First-principles data

ωB97X-D3(BJ) run on gaseous SnMe2(OMe)2⁺, doublet, cation of: dimethoxodimethyltin finished: O–Sn–O valence angle = 94 deg